formula & symmetry & theory & remark & net magnetic moment [μB per atom] \\
\hline
Ca₂NdMg₄Ge₄ & Imm2, orthorhombic & r²SCAN & 4f moments left out & 0.00 \\